Calculated properties

Within DFT-r2SCAN, BaCoPuS3 (Cmcm) is found to have a formation energy from the elements of -1.8 eV/atom.